Simulation summary

compound & case & functional & remark & mean nearest-neighbor distance of F [Å] & shortest nearest-neighbor distance of F [Å] & longest nearest-neighbor distance of F [Å] & displacement of F from the lattice site [Å] & mean nearest-neighbor distance of the replaced atom in the undoped host [Å] \\
\hline
rutile GeO2 (P42/mnm) with F on 2.08% of the O sites (1.5×10²¹ cm⁻³) & periodic array of neutral dopants, at the undoped r2SCAN lattice, site symmetry mm2 & r²SCAN & not checked against measurements & 2.030 & 2.021 & 2.047 & 0.02 & 1.888 \\